DFT results

cyclic CCHCHCHCH adsorbed on the Ru(0001) surface; rev-vdW-DF2; shortest C–Ru bond length between adsorbate and surface 2.10 Å; r_max(C–C), adsorbate-internal bonds 1.49 Å; intra-adsorbate C–H bond length 1.09 Å